Computed values

crystal & space group & system & functional & remark & result \\
\hline
WMoSeTe3 & C2/m, #12 & isolated sheet, 2 layers & HSE06@PBE & - & ionization energy 4.7 eV \\
Pb2SnSeTe2 & Imm2, #44 & - & DFT-r2SCAN & - & lattice parameter a 4.490 Å; b 6.369 Å; length of lattice vector c 13.62 Å; theoretical density 7.398 g/cm3; mean nearest-neighbour (NN) spacing 3.081 Å; minimum interatomic distance 3.009 Å \\
CaAl2Ge2 & P-3m1, #164 & - & PET-OMat-S (machine-learned potential) & - & ΔH_f -0.4 eV atom⁻¹ \\
VTaC2 & R-3m, #166 & - & DFT-PBE & - & near-Fermi-level density of states (DOS, window half-width ≈ 0.2 eV) 0.423 states/eV per atom; average v_F 4.767 10⁵ m/s \\
ZrTi3Si4 & Pm, #6 & neutral point defect V_Ti (site 3 of 3), 32-atom cell & DFT-PBEsol & - & near-Fermi-level density of states (DOS, window half-width ≈ 0.4 eV) 0.468 states/eV per atom \\
ilmenite-type LiNbO3 & R-3 & (0001) surface, 13.9 Å film & vdW-DF & doubtful: it includes the strain energy of another functional's geometry & E_surf 0.5 J/m² \\
Cu3Sn & P63/mmc & - & DFT-PBEsol & - & lattice parameter a 5.478 Å; length of lattice vector c 4.256 Å \\
Mn (001) surface & Fm-3m, #225 & 14.0 Å film & DFT-r2SCAN & doubtful: it includes the strain energy of another functional's geometry & E_surf 3.7 J/m² \\